We ran the Bethe-Salpeter equation for an X-ray absorption spectrum (on r2SCAN's bands) on CsNaY3(O2)F9 in P1 (remark: at one of O's 2 sites) and found that its Bethe–Salpeter O 1s photoabsorption cross section at the lowest-energy peak is 5.97 Mb.

When the (20-1) surface of PdSiSe3 in C2/m is calculated with r2SCAN+rVV10, the surface energy γ is 0.2 J/m2.

We ran Boltzmann equation in r2SCAN on CaAl₉Bi₂Sb₇Te in #160 and found that its fraction of the phonon thermal conductivity carried by interband tunneling at 300 K (r2SCAN BTE) is 1.02 %, its r2SCAN anisotropy ratio (max/min) of the lattice thermal conductivity κL at 300 K is 4.3, its lowest directional κL at 300 K (r2SCAN) is 3.78 W/mK, its mean relative phonon linewidth at 300 K (r2SCAN) is 0.3 % and its average κL at 300 K (BTE, r2SCAN) is 12.22 W/mK.

When the (0001) facet of Hf₃Ta₂Si₃B in #193 is calculated with r2SCAN meta-GGA, the vacuum work function is 3.8 eV.

We ran r2SCAN meta-GGA on ScZr₄B₄C₃ in #164 and found that its formation energy is -0.9 eV per atom.

We ran HSE06 hybrid DFT on CuIn₄Se₆ in #1 and found that its computed energy band gap is 1.6 eV.

When Cu₂ZnO₃ in #119 is calculated with r2SCAN+U, the theoretical density is 5.97 g/cm^3 and the energy relative to the most stable decomposition products is 37 meV/atom.

When BiScS3 in Pnma is calculated with r2SCANh, the computed Eg (direct) is 2.75 eV, the computed band gap in the presence of spin-orbit coupling is 2.11 eV, the theoretical density is 5.18 g/cm^3 and the energy relative to the most stable decomposition products is 27 meV/atom.

When the (132) facet of Ti₃Ru₂OsP₃ in #62 is calculated with r2SCAN+rVV10, the surface energy γ is 2.3 J/m2.

When Na₁₅Sc₂Se₃ in #166 is calculated with r2SCAN meta-GGA, the magnetization M is 0.0 μB/atom.

We ran r2SCAN meta-GGA on the (211) facet of Fe₃Rh in #225 and found that its vacuum work function is 4.2 eV.

When La₂Ge in #139 is calculated with r2SCAN meta-GGA, the largest local moment is 0.13 μ_B, the μ_0M_s is 0.06 T and the absolute spin polarisation at the Fermi level is 8 %.

When AlNb₃O₆ in #182 is calculated with r2SCAN meta-GGA, the high-frequency dielectric constant ε∞ is 8.87, the frequency of the lowest-lying optic mode at the zone centre is 93 cm^-1 and the highest Γ-point phonon frequency including LO–TO splitting is 749 cm^-1.

When Sn₈Si₄TeSe₅S₁₀ in #1 is calculated with r2SCAN meta-GGA, the modulus of rigidity is 9 GPa and the Young's modulus of elasticity is 23 GPa.

When Rb4Hf4Ge3O16 in Pc is calculated with r2SCANh, the magnetization M is 0.0 μB/atom.

We ran HSE06+D3 on platinum disulfide (PtS₂) in #166 and found that its static relative permittivity is 12.